α-cristobalite SiO2(101) surface with 4.9 single silanol groups/nm², reaction O-SiH3* + HCOOH → O-SiH2(O2CH)* + H2 (co-reactant's ligand exchange; following O-H* + SiH3(NiPr2) → O-SiH3* + HNiPr2; the grafted Si is bonded to one O of the surface), 1.63 nm² cell by r2SCAN+rVV10 -> length of the new silicon–oxygen bond in the reaction product 1.67 Å
β-Si3N4(10-10) with 4.5 NH2 and 4.5 NH per nm², etch step (*N)3Si(OH) + H2O(g) + H2O(g) → (*N)2Si(OH)2 + *NH + H2O(g) (H2O breaking the Si-N back bond, with a second H2O as the proton's relay), 1.32 nm² cell by r2SCAN+rVV10 -> length of the new silicon–oxygen bond in the reaction product 1.67 Å, length of the new nitrogen–hydrogen bond in the reaction product 1.02 Å
hydroxylated hexagonal-phase La2O3 (0001) (OH coverage = 10.0 nm⁻²), reaction O-H* + Si2Cl6 → O-Si(SiCl3)Cl2* + HCl (first ligand exchange; SiCl3 = trichlorosilyl), 1.20 nm² cell by r2SCAN+rVV10 -> r(Si-O), bond formed, in the product geometry 1.56 Å